Computed values

When a W dopant on a Hf site (W_Hf) in ordered Hf0.5Zr0.5O2 in Pc, monoclinic (polar orthorhombic phase, Hf and Zr in alternate (001) planes, charge +1, spin 1/2, about C1 symmetry, nucleus: O with 1 W at 2.03 Å, 1 Hf at 2.09 Å and 1 Zr at 2.20 Å, 2.03 Å from the atom with the most spin) is calculated with r²SCAN on HSE06 geometries, the eQV_zz/h at the ¹⁷O nucleus is 2.92 MHz and the local spin population from Voronoi analysis is 0.026 electrons.
When a complex of N on the B site and an O dopant on a N site (N_B–O_N) in hexagonal boron nitride (at the measured lattice, charge -1, atom: B with 1 O at 1.37 Å and 2 N at 1.45 Å, 1.4 Å from the defect) is calculated with HSE06 ΔSCF on r²SCAN geometries (remark: such values missed their lab check, which had only other elements), the ΔBE(B 1s) vs. defect-free bulk is -0.45 eV.
We ran RPBE ΔSCF on r²SCAN+rVV10 geometries on an O atom (bonded to H and O, and to Cu of the surface; one of 2 alike) of intact adsorbed H2O2 on bare Cu(100) (coverage 0.99 per nm²) (remark: at best metastable, as a reacted form is lower) and found that its O 1s core-level binding energy (CLBE, Fermi-level reference, aligned to one measured peak) is 532.21 eV.
We ran r2SCAN meta-GGA on an Ir dopant on a Ga site (Ir_Ga) in zinc-blende gallium monoarsenide (minimum-energy configuration at every charge state) and found that its charge-state +1 relaxation volume, Fermi level pinned to the valence band edge is -1.3 Å3, its relaxation volume in charge state +1 with the Fermi level at the conduction band minimum is 16.4 Å3, its min. slope of formation energy vs. (001) biaxial tensile strain across orientational variants of the defect, q = +1, E_F = VBM is -27 meV/%, its (dE_f/dε_∥)_max over orientations, (001) biaxial strain, tension positive, q = +1, E_F = E_VBM is 23 meV/%, its minimum ∂E_form/∂ε over orientations, uniaxial tension along [110] with lateral relaxation, charge state +1, Fermi level at E_v is -45 meV/% and its formation energy change per unit tensile strain under [110] uniaxial stress, highest value over orientations, q = +1, E_F at the valence band maximum is 19 meV/%.
We ran PBEsol on HSE06 geometries on a complex of Mg on a lattice site and an interstitial H atom (Mg_C–H_i) in cubic carbon in Fd-3m, cubic (charge 0, spin 1/2, about Cs symmetry, nucleus: C with 4 C at 1.50 to 1.60 Å and 1 Mg at 2.01 Å, 1.53 Å from the atom with the most spin, mean of 2 alike) and found that its isotropic ¹³C hyperfine coupling constant is -7.32 MHz, its ¹³C anisotropic hyperfine parameter b (A∥ = a + 2b) is 1.48 MHz and its local spin population from Voronoi analysis is 0.006 electrons.
We ran r²SCAN on HSE06 geometries on a complex of a F dopant on an O site and a Ti dopant on a Hf site (F_O–Ti_Hf) in monoclinic hafnium(IV) oxide (charge 0, spin 1/2, on the O site with 3 Hf at a mean 2.08 Å, about C1 symmetry, nucleus: Ti with 6 O at 2.00 to 2.32 Å and 1 F at 2.21 Å, part of the defect and with the most spin) (remark: transition-metal guests' couplings missed their lab check; the orbital term is left out, and may be large; in a test radical the isotropic part was over 25% off the all-electron value) and found that its ⁴⁷Ti anisotropic hyperfine coupling b (A∥ = a + 2b) is 16.8 MHz.
When V_O near the HfO2/Ge(001) interface (0.4 Å into the amorphous HfO2 from interface 1, the upper (001) face of Ge against HfO2, at a site bonded to 2 Ge + 1 Hf) is calculated with TASK (remark: one site in one model; a metastable level in HSE06; includes a wider rearrangement of the stack; the same calculation in HSE06 missed its lab check), the Fermi energy relative to the Ge VBM at which charge states -1 and -2 are equally stable is 0.55 eV.
We ran DFT (PBEsol) on the band of the in-plane vibration of H bonded to three Ru (the lower in wavenumber of 2 such; one mode per cell) at the reacting site after the step Pt(MeCp)Me3 → C9H15Pt* + H* (Pt(MeCp)Me3 dissociates at a C-H bond of the ring's methyl) on Ru(0001), with a quarter layer of O in hcp hollows (2×2) (A_cell = 1.0 nm²) (remark: such values missed their lab check in r2SCAN+rVV10; the product may have lower forms) and found that its harmonic frequency is 749 1/cm.
We ran r²SCAN molecular dynamics on a PKA on the S sublattice of moly disulfide (2H polytype, coordination 3 to Mo, 150-atom box at 0 K, r2SCAN+rVV10-relaxed lattice, recoil direction about 3° from [0001], 47° away from a neighbour bond, impact parameter 0.2 Å relative to the S atom 3.1 Å ahead, single 32.6 eV recoil trajectory) and found that its E_kin of the PKA at 444.5 fs is 0.11 eV and its E_kin of the PKA at 663.16 fs is 0.40 eV.
When a Ge atom (bonded to 1 O at 1.82 Å and 2 Ge at 2.44 to 2.47 Å; 2.0 Å from the defect's centre; 0.8 Å into the Ge from the interface) at interstitial H (charge -1; 1.0 Å into the amorphous GeO2 from the interface) in a stack of GeO2-on-germanium system with (001) substrate orientation is calculated with r²SCAN ΔSCF on HSE06 geometries (remark: atoms' shifts narrowly missed their lab check; one small model of the interface; includes a wider rearrangement of the stack; atoms move off their sites; the H stays a proton, with its electrons on the stack's own atoms), the defect-induced shift in the Ge 2p binding energy of the same atom is -1.67 eV.
We ran r²SCAN+rVV10 on La,Y-codoped polar orthorhombic (Pca2_1) HfO2 with La on 3.12% and Y on 3.12% of the cation sites and compensating vacancies on 1.56% of the O sites (σ = 0, one Hf30LaYO63 SQS supercell, coherent polarization reversal with polar/spacer layer exchange) (remark: not checked against measurements; another path to the same state is lower) and found that its ferroelectric switching barrier is 93.8 meV per formula unit.
We ran DD-PBE0 + transition-state theory with r²SCAN prefactors on interstitial H in non-crystalline Sn-Zn oxide of metal ratio Sn:Zn = 1:1 (model 1 (155 atoms/cell)) (remark: a learned potential made the glass; the activation energy is too high, to judge by measurements on In-Ga-Zn oxides) and found that its E_a(D) of the defect (q = +1, 100–400 °C) is 1.43 eV and its log₁₀(D₀ / cm² s⁻¹) for charge state +1, 100–400 °C is -0.9.
When atomic H adsorbed on Si-terminated IrSi(011) (axes b < a < c) precovered with 19.1 Ir per nm² (lateral cell area: 1.57 nm²) is calculated with RPBE//rev-vdW-DF2 (remark: the same calculation in rev-vdW-DF2 missed its lab check on clean surfaces), the formation energy referenced to gas-phase H2 is -0.60 eV and the adsorption energy relative to that on the clean surface (positive = destabilized) is -0.37 eV.
We ran r2SCAN meta-GGA on an O atom (neighbours Ga at 1.90 Å (which has 5 O), In at 2.01 Å (4 O), In at 2.03 Å (5 O); 2.67 Å from the defect) at an O vacancy (charge 0; the missing O was bonded to 4 In; nearest metals In at 1.9 Å, In at 2.3 Å, In at 2.6 Å, In at 2.6 Å and In at 2.8 Å) in amorphous In-Ga-Zn oxide (In:Ga:Zn = 3:1:1) (remark: not checked against measurements; a learned potential made the glass; it may ionize in a larger cell; with the core hole its sign may differ) and found that its initial-state O 1s core-level binding energy shift relative to the O average in the defect-free film is 0.00 eV and its initial-state oxygen 1s core-electron binding energy minus that of the same atom without the defect is 0.27 eV.
We ran rev-vdW-DF2 on r²SCAN+rVV10 geometries on one O atom on free-standing graphene with a six-atom hole (one ring) whose 6 rim atoms are replaced by O (remark: r2SCAN+rVV10 missed the one such barrier measured; the top is that of leaving the landing site, not of the opening itself; changing places with one of the sheet's atoms may be far easier; partly strain, at r2SCAN+rVV10's lattice constant) and found that its energy at the translocation transition state referenced to the gas-phase atom is -0.25 eV, its saddle-point energy for passage through the sheet, referenced to ½ O2 is 2.81 eV and its saddle-point energy for passage through the sheet, relative to the pristine-sheet adatom is 1.92 eV.
When the band of the bend of OH bonded to Ga (the higher in wavenumber of 2 such; one mode per cell) at the reacting site before the step O-H* + Si(OEt)4 → O-Si(OEt)3* + EtOH on amorphous InGaZnO4 with 6.9 OH/nm² (A_cell = 1.2 nm²) is calculated with r²SCAN+rVV10 (remark: not checked against measurements; one small patch, and a learned potential made the glass), the absolute IR intensity A per cell (E-field perpendicular to the surface) is 19 km/mol.
We ran HSE06 on r²SCAN geometries on substitutional P on the N site at a pure-edge threading dislocation (b = a) in hexagonal aluminium nitride in P63mc, hexagonal (Burgers vector 1/3⟨11-20⟩, line along [0001], glide plane (1-100), core structure: 4 ring, one defect per 10.0 Å of line) (remark: the same calculation in r2SCAN missed its lab check in Si; the clean core has a lower form, which was corrected for; the core shifts or is rebuilt, so it depends on the defects' spacing) and found that its dislocation binding energy for a Fermi level 0.5 eV above the valence band maximum, positive if attractive is 5.89 eV and its dislocation binding energy for a Fermi level 3.72 eV above the valence band maximum, positive if attractive is 3.83 eV.
We ran transition-state theory on RPBE//r²SCAN+rVV10 on the etch step *Mg + *OH + HF(g) → *Mg-F + H2O(g) (HF turning OH into H2O) on hydroxylated MgO(111), with 13.1 bridging OH per nm² (0.91 nm² cell) (remark: not checked against measurements; the saddle may be that of another motion) and found that its log₁₀ of the barrier-crossing rate (s⁻¹ per free site) from the gas phase at 250 °C and 1 Torr is 1.1, its log₁₀ of the barrier-crossing rate (s⁻¹ per free site) from the gas phase at 600 °C and 1 Torr is 2.1, its log10 of the forward rate constant (s⁻¹) at 25 °C, starting from the adsorbed reactant is 0.4, its log10 of the forward rate constant (s⁻¹) at 250 °C, starting from the adsorbed reactant is 6.0 and its log10 of the forward rate constant (s⁻¹) at 600 °C, starting from the adsorbed reactant is 8.9.
We ran ωB97M-V//r²SCAN+rVV10 on the reaction Al(SCH3)2* + F* + CH3SH(g) → Al(SCH3)3* + HF(g) at a top Al atom (originally bonded to 3 O and 3 F) on fluorinated α-Al2O3(0001) with 15.3×10¹⁴ F/cm² (A = 1.37 nm² per surface cell) (remark: not checked against measurements; a state may be metastable) and found that its reaction energy of the ligand uptake step is 2.05 eV.
We ran r²SCAN+rVV10 on polar orthorhombic (Pca21) ZrO2 with Ca on 3.12% of the cation sites and Nb on 6.25% of the cation sites (σ = 0, Zr29Nb2CaO64 SQS (one configuration), lowest path found for P reversal of 32 f.u., no constraint on the path) and found that its V_TS per cation is 34.00 Å3 and its computed electronic band gap (at the transition state) is 3.7 eV.
When a suspended 0.92 nm diameter [001]-oriented nanowire of orthorhombic hafnium disilicide in Cmcm, orthorhombic (15 atoms per unit cell, composition Hf5Si10, T = 300 K, transport along the wire axis) is calculated with PBEsol on rescaled r²SCAN geometries (remark: not checked against measurements; partly reconstructed from the ideal cut), the ballistic quantum conductance at ΔE_F = -0.2 eV is 3.64 G₀, the ballistic quantum conductance at ΔE_F = -0.1 eV is 3.02 G₀, the ballistic quantum conductance at ΔE_F = +0.1 eV is 2.72 G₀ and the ballistic quantum conductance at ΔE_F = +0.2 eV is 2.73 G₀.
When a Si atom (bonded to H and Cl, and to 3 Mo of the surface) of intact adsorbed SiH3Cl on bare Mo(110) (coverage 0.89 per nm²) is calculated with RPBE ΔSCF on r²SCAN+rVV10 geometries (remark: its lab check passed, but had no case like this; at best metastable, as a reacted form is lower), the Si 2p3/2 core-level binding energy (CLBE, Fermi-level reference, aligned to one measured peak) is 100.70 eV.
We ran DFT-LDA on polar orthorhombic (Pca21) HfO2 with Ca on 6.25% of the cation sites and W on 6.25% of the cation sites (zero stress, one Hf28Ca2W2O64 special quasirandom structure (SQS)) (remark: not checked against measurements) and found that its a-axis lattice parameter is 5.183 Å, its cell length b is 4.986 Å and its lattice parameter c is 5.009 Å.
When solid Mn(C5H4I)(CO)3 (C5H4I has SMILES Ic1cc[cH-]c1) (P212121 molecular crystal, primitive cell of 4 formula units) is calculated with r²SCAN+rVV10//rev-vdW-DF2 (remark: the same calculation in rev-vdW-DF2 missed its lab check on differences between like compounds), the sublimation energy at 0 K without ZPE is 99.8 kJ/mol and the heat of sublimation at 298 K is 94.6 kJ/mol.